DFT results

TPSS gives As$_2$CoP$_2$Rh (#7) (remark: doubtful: it includes the strain energy of another functional's geometry) a mixing enthalpy with respect to P21/c RhAsP and P21/c CoAsP of 22.56 meV/atom.